{"compound": "Ga3AlIn2Sb3As3", "space_group": "P1", "method": "HSE", "remark": "doubtful: it includes the strain energy of another functional's geometry", "enthalpy of mixing ΔH_mix from the Pmm2 end members GaInSbAs and GaAlSbAs [meV per atom]": 1.130}